DFT (r2SCAN) run on hexagonal CaPd2Al3 in P6/mmm finished: spectral extent of optical hyperbolicity = 0.00 eV, ⟨ε2^inter⟩ (800–2500 nm) = 48
DFT (r2SCAN) run on tetragonal Y5Pd4Ga in P4/mmm finished: spectral extent of optical hyperbolicity = 0.00 eV, ⟨ε2^inter⟩ (800–2500 nm) = 28
DFT (r2SCAN) run on tetragonal TiTa2Au in P4mm finished: spectral extent of optical hyperbolicity = 0.00 eV, ⟨ε2^inter⟩ (800–2500 nm) = 45
DFT (r2SCAN) run on Mg2Pt2Al in C2/c finished: spectral extent of optical hyperbolicity = 0.00 eV, ⟨ε2^inter⟩ (800–2500 nm) = 47
DFT (r2SCAN) run on tetragonal Sc3RuAu2 in P4/mmm finished: spectral extent of optical hyperbolicity = 0.00 eV, ⟨ε2^inter⟩ (800–2500 nm) = 21
DFT (r2SCAN) run on tetragonal SrCu4Al4 in I4/m finished: spectral extent of optical hyperbolicity = 0.00 eV, ⟨ε2^inter⟩ (800–2500 nm) = 36
DFT (r2SCAN) run on tetragonal VFe5 in P4/mmm finished: spectral extent of optical hyperbolicity = 0.00 eV, ⟨ε2^inter⟩ (800–2500 nm) = 42
DFT (r2SCAN) run on Sc4Rh3Ga in P4/mmm finished: spectral extent of optical hyperbolicity = 0.00 eV, ⟨ε2^inter⟩ (800–2500 nm) = 40
DFT (r2SCAN) run on orthorhombic Sr2Pt5Si3 in Ibam finished: spectral extent of optical hyperbolicity = 0.00 eV, ⟨ε2^inter⟩ (800–2500 nm) = 43
DFT (r2SCAN) run on monoclinic Au8Ge2Bi in C2/m finished: spectral extent of optical hyperbolicity = 0.00 eV, ⟨ε2^inter⟩ (800–2500 nm) = 64
DFT (r2SCAN) run on tetragonal Sr2AuIn7 in P-4m2 finished: spectral extent of optical hyperbolicity = 0.00 eV, ⟨ε2^inter⟩ (800–2500 nm) = 30
DFT (r2SCAN) run on tetragonal WCrRh6 in P4/mmm finished: spectral extent of optical hyperbolicity = 0.00 eV, ⟨ε2^inter⟩ (800–2500 nm) = 58
DFT (r2SCAN) run on La2Ag3AuSn4 in P-4m2 finished: spectral extent of optical hyperbolicity = 0.00 eV, ⟨ε2^inter⟩ (800–2500 nm) = 27
r2SCAN+rVV10 run on hexagonal TaNbSe4 in P-6m2 finished: spectral extent of optical hyperbolicity = 0.02 eV, ⟨ε2^inter⟩ (800–2500 nm) = 2.3
DFT (r2SCAN) run on orthorhombic Sc7SiS5 in Cmcm finished: spectral extent of optical hyperbolicity = 0.00 eV, ⟨ε2^inter⟩ (800–2500 nm) = 30
DFT (r2SCAN) run on Cu3Te4 in C2/m finished: spectral extent of optical hyperbolicity = 0.00 eV, ⟨ε2^inter⟩ (800–2500 nm) = 46